DFT results

dissociation of adsorbed SiH₂OH into adsorbed SiHOH and H on Mo(110) / rev-vdW-DF2 (remark: this method missed its lab check) / E_TS − E_IS, with the adsorbed reactant as initial state 0.09 eV
reaction RuO(tmm)* → Ru(tmm)* + O* on Ru(0001), tmm: trimethylenemethane / RPBE//rev-vdW-DF2 (remark: the saddle has no imaginary mode on a rigid slab) / E_TS − E_IS, with the adsorbed reactant as initial state 0.52 eV